Within ωB97M-V//ωB97X-D3(BJ), gaseous ScMe2(OH) (name: hydroxodimethylscandium) is found to have a Sc 4s weight in the excess-electron MO of the relaxed anion of 34 %, a Sc 3d weight in the excess-electron MO of the relaxed anion of 30 %, an excess-electron MO fraction outside the free atoms' occupied AO shells (optimized anion) of 30 % and a root-mean-square orbital radius r_rms of the excess electron (relaxed anion) of 2.6 Å.
Within ωB97M-V//ωB97X-D3(BJ), gaseous ScOCl (name: chlorooxoscandium) is found to have a Sc 4s weight in the excess-electron MO of the relaxed anion of 61 %, a Sc 3d weight in the excess-electron MO of the relaxed anion of 10 %, an excess-electron MO fraction outside the free atoms' occupied AO shells (optimized anion) of 25 % and a root-mean-square orbital radius r_rms of the excess electron (relaxed anion) of 2.4 Å.